Simulation summary

Q: What does r2SCAN+rVV10 give for CaMgSnTe$_{3}$ in P3m1?
A: The mean atomic volume is 30.2 Å³ per atom.

Task: estimate the r2SCAN result for Co$_{17}$Ni$_{12}$ in I$\bar{4}$3m.
Answer: mean atomic volume 10.8 Å³ per atom

Q: What does r2SCAN give for Co$_{5}$Ga in P4/mmm?
A: The mass per unit volume is 8.89 g/cc, the decomposition energy (negative if stable) is 35 meV/atom, the atomization energy per atom is 4.44 eV/atom and the density of states at the Fermi level is 0.54 per eV per atom.

Task: estimate the r2SCAN+rVV10 result for Rb7Ce3GdMnS12 in C2.
Answer: formation enthalpy -1.78 eV/atom